{"formula": "dissociative electron capture by gaseous GaHCl2 to give GaCl2⁻ and atomic hydrogen", "xc": "r²SCAN-D4//ωB97X-D3(BJ)", "remark": "not checked against measurements", "0 K thermochemical threshold energy [eV]": 0.23}
{"formula": "gas-phase dissociative electron attachment e⁻ + TeCl(OMe) → TeCl + OCH3⁻", "xc": "r²SCAN-D4//ωB97X-D3(BJ)", "remark": "not checked against measurements", "0 K thermochemical threshold energy [eV]": 0.66}
{"formula": "dissociative electron capture by gaseous B(GeH3)Cl2 to give B(GeH3)Cl⁻ and atomic chlorine", "xc": "B2GP-PLYP-D3(BJ)//ωB97X-D3(BJ)", "remark": "not checked against measurements; a ground state's spin is unsure", "0 K thermochemical threshold energy [eV]": 4.08}
{"formula": "gas-phase dissociative electron attachment e⁻ + ReO2(OMe) → ReO(OMe)⁻ + O", "xc": "ωB97M-V//ωB97X-D3(BJ)", "remark": "not checked against measurements", "0 K thermochemical threshold energy [eV]": 5.13}